[r²SCAN ΔSCF on r²SCAN+rVV10 geometries] OH-terminated α-cristobalite SiO₂(101) bearing 4.9 single Si–OH groups per square nanometer, N atom (bonded to 3 C and Al) of intact adsorbed AlH3(NEtMe2), adsorption density 0.61 nm⁻² (remark: its lab check passed, but had no case like this): N 1s core-level binding energy (CLBE, from the surface's pre-adsorption vacuum level, aligned to one measured peak) = 405.83 eV
[r²SCAN+rVV10] clean (2 × 1) Si(001) surface, band of the symmetric Ge-Si stretch of SiH2 bonded to two Ge (one mode per cell) at the reacting site after the step SiH2(g) → SiH2* (at neighbouring atoms of two dimers in one row (bare Ge and bare Ge)), in-plane cell area of 2.4 nm² (remark: the product may have lower forms): average bond length for the stretching mode = 2.452 Å, Cartesian interatomic force constant along the bond = 5.8 eV/Å²
[optB88-vdW//rev-vdW-DF2] Zn(C₂H₅)₂ on F/Mo(110) at an F precoverage of 10.7 atoms/nm², in-plane cell area 1.12 nm² (remark: the same calculation in rev-vdW-DF2 missed its lab check on clean surfaces; the layer rearranges into a higher form than its reference, and a lower one may exist; an adsorbed state may be short-lived; the layer has a lower arrangement that the search missed): E_ads (negative if bound) = -1.48 eV
[DFT (PBEsol)] substitutional Sc on Al sites at the Al₃Sc(111)/TiN(111) interface (N-terminated TiN), 0.87 nm² per antisite atom, 1:4 surface unit cells, rotation angle 0°, misfit strains of -3.4% and -3.4% taken up by TiN (remark: the same calculation in r2SCAN missed its lab check; an idealized interface, with no sites tried inside the TiN; the conductor would break within itself first): Rice–Wang ΔW per antisite atom segregated to the Al₃Sc fracture surface (negative if embrittling) = 1.17 eV
[LAK on r²SCAN geometries] am-InGaZnO₄, Ga atom (bonded to 4 O; 3.90 Å from the defect) at interstitial H (charge -1; as a hydroxyl; nearest metals Zn at 2.6 Å, Zn at 2.7 Å, In at 2.7 Å, In at 2.9 Å and Zn at 3.4 Å) (remark: such values missed their lab check; a learned potential made the glass; it may ionize in a larger cell; metals trap two of the electrons, and in HSE06 such forms are almost never as stable as charge +1): ⁷¹Ga QCC (C_Q) = -12.1 MHz
[DD-RSH-CAM] ScAl₇N₈ (Cm), substitutional As impurity at the Al site, alloy with ordered site occupancy, 2a crystallographic site with 4 adjacent nitrogen atoms, 1.91 Å away on average: distance between As and its nearest neighbor N in the +2 charge state = 1.79 Å, As off-site displacement, q = +2 = 0.01 Å, distance between As and its nearest neighbor N in the 0 charge state = 1.88 Å, As off-site displacement, q = 0 = 0.07 Å, distance between As and its nearest neighbor N in the -2 charge state = 1.99 Å, As off-site displacement, q = -2 = 0.49 Å
[r²SCAN with a full core hole] non-crystalline In–Ga–Zn oxide with [In]:[Ga]:[Zn] = 1:2:1, O atom (of those within 4 Å) whose 1s level changes most at an O vacancy (charge +2) (remark: such values missed their lab check; a learned potential made the glass; some sites include a lasting rearrangement of the glass): shift of the intensity-weighted mean energy of the oxygen K-edge absorption from the same atom's defect-free value, averaged across 16 sites = -0.07 eV, O K-edge absorption centroid shift relative to the same atom without the defect, minimum over 16 sites = -0.61 eV, O K-edge absorption centroid shift relative to the same atom without the defect, maximum over 16 sites = 0.83 eV, 1σ width of the distribution of O K-edge absorption centroid shifts over 16 sites = 0.35 eV
[DFT (PBEsol)] TaN (Fm3̄m), randomly placed Ta vacancies, 2.9 defects per 100 lattice sites, i.e. 6% of the Ta sublattice (remark: the perfect host distorts too): density of states at the Fermi level = 0.31 states/(eV atom)